{"formula": "Na3TeO4Cl", "sg": "P-43m", "xc": "PBEsol", "Poisson's ratio (Voigt–Reuss–Hill average)": 0.394, "longitudinal wave velocity of the polycrystalline aggregate [km s⁻¹]": 3.793, "speed of sound (shear waves, polycrystal) [km s⁻¹]": 1.585, "Debye temperature from elastic constants [K]": 204.8}
{"formula": "Ba2SrSO6", "sg": "Fm-3m", "xc": "HSE06", "Poisson's ratio (Voigt–Reuss–Hill average)": 0.281, "longitudinal wave velocity of the polycrystalline aggregate [km s⁻¹]": 5.927, "speed of sound (shear waves, polycrystal) [km s⁻¹]": 3.272, "Debye temperature from elastic constants [K]": 455.2}
{"formula": "trigonal CrTiSe2", "sg": "#162", "xc": "PBEsol", "remark": "doubtful", "Poisson's ratio (Voigt–Reuss–Hill average)": 0.228, "longitudinal wave velocity of the polycrystalline aggregate [km s⁻¹]": 4.670, "speed of sound (shear waves, polycrystal) [km s⁻¹]": 2.772, "Debye temperature from elastic constants [K]": 357.1}
{"formula": "cubic Cu4PtTi", "sg": "#216", "xc": "PBEsol", "Poisson's ratio (Voigt–Reuss–Hill average)": 0.323, "longitudinal wave velocity of the polycrystalline aggregate [km s⁻¹]": 5.194, "speed of sound (shear waves, polycrystal) [km s⁻¹]": 2.658, "Debye temperature from elastic constants [K]": 382.2}
{"formula": "VSi", "sg": "P213", "xc": "r²SCAN", "Poisson's ratio (Voigt–Reuss–Hill average)": 0.304, "longitudinal wave velocity of the polycrystalline aggregate [km s⁻¹]": 7.789, "speed of sound (shear waves, polycrystal) [km s⁻¹]": 4.133, "Debye temperature from elastic constants [K]": 583.5}
{"formula": "monoclinic AgCu2Gd3O6", "sg": "#12", "xc": "PBEsol", "Poisson's ratio (Voigt–Reuss–Hill average)": 0.383, "longitudinal wave velocity of the polycrystalline aggregate [km s⁻¹]": 4.803, "speed of sound (shear waves, polycrystal) [km s⁻¹]": 2.095, "Debye temperature from elastic constants [K]": 279.1}
{"formula": "cubic MgBa3O", "sg": "#221", "xc": "PBEsol", "Poisson's ratio (Voigt–Reuss–Hill average)": 0.309, "longitudinal wave velocity of the polycrystalline aggregate [km s⁻¹]": 3.232, "speed of sound (shear waves, polycrystal) [km s⁻¹]": 1.699, "Debye temperature from elastic constants [K]": 176.0}
{"formula": "cubic Rb3TeH", "sg": "#221", "xc": "PBEsol", "Poisson's ratio (Voigt–Reuss–Hill average)": 0.203, "longitudinal wave velocity of the polycrystalline aggregate [km s⁻¹]": 2.787, "speed of sound (shear waves, polycrystal) [km s⁻¹]": 1.701, "Debye temperature from elastic constants [K]": 172.7}
{"formula": "trigonal Ga2YLaGe2", "sg": "#164", "xc": "PET-OMat-S (machine-learned potential)", "Poisson's ratio (Voigt–Reuss–Hill average)": 0.226, "longitudinal wave velocity of the polycrystalline aggregate [km s⁻¹]": 4.297, "speed of sound (shear waves, polycrystal) [km s⁻¹]": 2.557, "Debye temperature from elastic constants [K]": 297.7}
{"formula": "monoclinic RhTa", "sg": "#10", "xc": "PBEsol", "Poisson's ratio (Voigt–Reuss–Hill average)": 0.411, "longitudinal wave velocity of the polycrystalline aggregate [km s⁻¹]": 4.584, "speed of sound (shear waves, polycrystal) [km s⁻¹]": 1.778, "Debye temperature from elastic constants [K]": 241.0}
{"formula": "cubic SnTiCa2O6", "sg": "#225", "xc": "rigid-ion Morse (force field)", "Poisson's ratio (Voigt–Reuss–Hill average)": 0.261, "longitudinal wave velocity of the polycrystalline aggregate [km s⁻¹]": 7.941, "speed of sound (shear waves, polycrystal) [km s⁻¹]": 4.519, "Debye temperature from elastic constants [K]": 650.8}
{"formula": "cubic InLa3S", "sg": "#221", "xc": "PBEsol", "Poisson's ratio (Voigt–Reuss–Hill average)": 0.286, "longitudinal wave velocity of the polycrystalline aggregate [km s⁻¹]": 4.024, "speed of sound (shear waves, polycrystal) [km s⁻¹]": 2.205, "Debye temperature from elastic constants [K]": 230.4}